Computed values

- missing O atom with 2 H atoms added, near the boundary of monoclinic HfO₂(001) on amorphous SiO₂, d_int = 2.0 Å (in a-SiO₂, from interface #1): HSE06 (remark: one site in one model) net spin magnetic moment in charge state +2 0.00 μB
- one B atom + pristine 1L-WSe₂ (1H phase, no substrate), deepest site: RPBE-D3(0) on r2SCAN+rVV10 geometries (remark: a lower site may be missing) total spin magnetic moment 1 μB
- interstitial H near Si₃N₄ on polar GaN faces, 3.7 Å from interface 1 on the GaN side, Ga-polar GaN(0001)/Si₃N₄, bound to 1 N in the +1 charge state and 2 Ga in the -1 state: HSE06 (remark: one site in one model) net spin magnetic moment in charge state +1 0.00 μB, d(H–N), shortest bond of the H atom, q = +1 1.009 angstrom, intrinsic atomic orbital charge, H atom, q = +1 0.25 e
- S_O substitutional defect near the interface of amorphous HfO₂ on 1L MoS₂, site in the amorphous HfO₂ film, 1.2 Å off interface 1, CN = 3 (Hf): HSE06+D3(BJ) (remark: one site in one model) net spin magnetic moment in charge state +5 1 μB, d(S–O), shortest bond of the S atom, q = +5 1.511 angstrom, intrinsic atomic orbital charge, S atom, q = +5 1.24 e, Hirshfeld spin moment of the S atom carrying the most spin, charge state +5 0.45 μB
- Si-on-Ga substitutional defect near the amorphous Al₂O₃/amorphous InGa₃Zn₂O₈ heterointerface, site in the amorphous InGa₃Zn₂O₈ film, 0.3 Å off interface 1, CN = 4 (O): HSE06 (remark: one site in one model) net spin magnetic moment in charge state +1 0.00 μB, d(Si–O), shortest bond of the Si atom, q = +1 1.631 angstrom, intrinsic atomic orbital charge, Si atom, q = +1 1.73 e
- H_i in the interfacial region of Al₂O₃ on Si(001), 6.3 Å into the amorphous Al2O3 from interface 1, the upper (001) face of Si against Al2O3, bonded to 1 O at charge +1, bonded to 2 Al at charge -1: HSE06 (remark: one site in one model) net spin magnetic moment in charge state +1 0.00 μB, d(H–O), shortest bond of the H atom, q = +1 1.006 angstrom, intrinsic atomic orbital charge, H atom, q = +1 0.38 e
- H_i in the interfacial region of SiO₂ on Si(001), 0.4 Å deep in the amorphous SiO₂ measured from interface #1, number of bonds: 1 to O for charge +1 e, 1 to Si for charge -1 e: HSE06 (remark: one site in one model) net spin magnetic moment in charge state -1 0.00 μB, d(H–Si), shortest bond of the H atom, q = -1 1.489 angstrom, intrinsic atomic orbital charge, H atom, q = -1 -0.17 e
- Ge dangling bond (backed by three O) after F addition, near the GeO₂/Ge(111) interface, d_int = 5.9 Å (in a-GeO₂, from interface #2): HSE06 (remark: one site in one model) net spin magnetic moment in charge state 0 0.00 μB, d(F–Ge), shortest bond of the F atom, q = 0 1.701 angstrom, intrinsic atomic orbital charge, F atom, q = 0 -0.51 e
- near-interfacial O_i defect in an a-HfO₂/a-InGaZn₄O₇ stack, 0.3 Å into amorphous HfO₂ from interface 2, bonded to 1 O at charge +2 and to 1 Hf + 1 In + 1 Zn at charge -2: HSE06 (remark: one site in one model; its depth differs with its charge) net spin magnetic moment in charge state +1 1 μB, nearest-neighbour distance of the O atom (O–O), q = +1 1.300 angstrom, intrinsic atomic orbital charge, O atom, q = +1 -0.34 e, Hirshfeld spin moment of the O atom carrying the most spin, charge state +1 0.50 μB
- C substituting for O, with H added, near the a-Al₂O₃/a-InGaZn₄O₇ interface, d_int = 6.6 Å (in a-InGaZn₄O₇, from interface #1): HSE06 (remark: one site in one model; the passivant doesn't stay bonded at the defect) net spin magnetic moment in charge state +1 0.00 μB
- an O vacancy with added 2 F near the interface of amorphous Al2O3 on β-Ga2O3(-201), 0.7 Å into the amorphous Al2O3 from interface 2: HSE06 (remark: one site in one model) net spin magnetic moment in charge state +1 1 μB, Hirshfeld spin moment of the O atom carrying the most spin, charge state +1 0.56 μB
- V_Si near the SiO₂/4H-SiC(11̄00) interface, interface 1, 3.7 Å deep in SiC (4H polytype), site with C coordination number 4: HSE06 (remark: one site in one model) net spin magnetic moment in charge state -4 0.00 μB, shortest C-C distance across the vacancy in charge state -4 3.38 angstrom
- C substituting for O, with H added, near the a-SiO₂/a-InGaZnO₄ interface, d_int = 4.0 Å (in a-InGaZnO₄, from interface #1): HSE06 (remark: one site in one model; the passivant doesn't stay bonded at the defect; its depth differs with its charge) net spin magnetic moment in charge state +5 0.00 μB
- Ni on W's site beside a vacancy of Se in free-standing monolayer 2H-WSe2: HSE06 (remark: such sites, shapes and spins missed their lab check) net spin magnetic moment (q = +1) 1 μB, nearest-neighbour Ni–Se distance in charge state +1 2.33 angstrom, net Bader charge of Ni in the +1 charge state 0.31 e, net spin magnetic moment (q = 0) 0.0 μB, nearest-neighbour Ni–Se distance in charge state 0 2.31 angstrom, net Bader charge of Ni in the 0 charge state 0.32 e
- near-interface V_O, SiO₂ on the polar faces of Al₀.₂₅Ga₀.₇₅N, N-face (0001̄) Al₀.₂₅Ga₀.₇₅N/a-SiO₂ interface 2, site 4.1 Å into the SiO₂, bonded to 2 Si: HSE06 (remark: one site in one model) net spin magnetic moment in charge state +2 0.00 μB, shortest Si-Si distance across the vacancy in charge state +2 3.68 angstrom
- interstitial carbon close to the interface of Al₂O₃ with the (0001) face of 4H-SiC, 2.8 Å into the amorphous Al2O3 from interface 1, the Si face, (0001), of 4H-SiC against Al2O3, bonded to 1 Al + 2 O at charge +2, bonded to 2 Al + 1 H + 1 O at charge -2: HSE06 (remark: one site in one model; its depth differs with its charge) net spin magnetic moment in charge state +2 0.00 μB, d(C–O), shortest bond of the C atom, q = +2 1.277 angstrom, intrinsic atomic orbital charge, C atom, q = +2 0.30 e